DFT results

Al(CH3)3Br adsorbed on Mo(321) / rev-vdW-DF2 (remark: some starts fell apart, so it may be short-lived) / closest Br(ads)–Mo(surf) contact 2.70 Å / closest C(ads)–Mo(surf) contact 2.60 Å / d(Al–Br) in the adsorbate 2.71 Å / largest Al-C bond length inside the adsorbate 2.02 Å